Calculated properties

Compound & Symmetry & System & Theory & Remark & Result \\
\hline
V$_{4}$Rh$_{4}$Co & No. 139 & - & DFT (PBEsol) & without LO-TO splitting & highest-frequency Γ mode without LO–TO splitting 296 cm^-1 \\
Cu$_{3}$PSe$_{4}$ & No. 215 & neutral selenium antisite on the phosphorus site ($\mathrm{Se_{P}}$), 32-atom supercell, referenced to the pure elements & HSE06 hybrid DFT & doubtful: it includes the strain energy of another functional's geometry & ΔE$_{f}$ 1.51 eV \\
Ga$_{2}$Si$_{2}$O$_{7}$ & No. 14 & - & HSE06 hybrid DFT & - & cell parameter a 4.745 Å; unit-cell parameter b 9.422 Å; unit-cell edge length c 5.560 Å; mass density 4.209 g cm⁻³; average nearest-neighbour interatomic distance 1.654 Å; lattice angle β of the conventional cell 102.5 deg \\
HfTaTi2Se8 & C2/m & sheet, 2 layers & r2SCAN+D3(BJ) & - & WF 5.18 eV \\
Sc$_{8}$Hf$_{2}$Zr(110) surface & No. 2 & film 8.6 angstroms in thickness & r2SCAN meta-GGA & - & average nearest-neighbour interatomic distance 3.036 Å; slab thickness d between the centres of the outermost atoms 7.710 Å; closest atom–atom distance 2.955 Å \\
Sc$_{3}$Te$_{2}$Se$_{2}$(110) surface & No. 12 & film 3.7 angstroms in thickness & DFT (PBEsol) & - & WF 4.19 eV \\
SrCa$_{3}$Rh$_{2}$Ag$_{2}$N$_{2}$ & No. 69 & - & MACE-MPA-0 (machine-learned potential) & - & polycrystalline shear modulus in the Voigt-Reuss-Hill approximation 30.43 GPa; aggregate Young's modulus Y (VRH) 77.93 GPa; highest Γ-point phonon frequency of the simulation cell 609.8 cm^-1; Ca$_{2}$RhAgN–Sr$_{2}$RhAgN mixing energy (P4/mmm endmembers as reference) 13.33 meV/atom; Poisson's ratio (Hill) 0.280; aggregate compressional wave velocity V$_{P}$ 4.287 km s⁻¹ \\
Ag$_{2}$Nb$_{2}$SeS$_{5}$ & No. 8 & - & DFT (PBEsol) & - & average volume per atom 18.2 Å³/atom \\
TaCo$_{6}$Ga & No. 123 & - & DFT (PBEsol) & - & average DOS within approximately ±0.4 eV of the Fermi level 1.294 states/eV per atom; highest spin moment of any atom 1.418 Bohr magnetons; magnetocrystalline anisotropy per atom (positive favours an easy axis over an easy plane) 0.006 meV/atom; magnetocrystalline anisotropy energy per unit volume (positive values favor an easy axis) 0.092 MJ/m³; element-resolved orbital moment for the most magnetic element 0.057 Bohr magnetons \\
ε-Ti$_{2}$N & - & cerium substituting for titanium ($\mathrm{Ce_{Ti}}$), dopant: Ce, 25% & HSE06 hybrid DFT & - & average DOS within approximately ±0.4 eV of the Fermi level 0.559 states/eV per atom \\
CsLiMnTe$_{2}$ & No. 119 & neutral lithium self-interstitial ($\mathrm{Li_{i}}$), supercell of 45 atoms & AM05 & not the ground state & net spin magnetization integrated over the cell 44 Bohr magnetons; highest spin moment of any atom 4.550 Bohr magnetons \\
MnNiS4 & - & P substituting for S (next to 1 Mn and 2 Ni) in a sheet, 1 in 24 & r2SCAN+rVV10 & doubtful: it includes the strain energy of another functional's geometry & energy of substitution 1.28 eV \\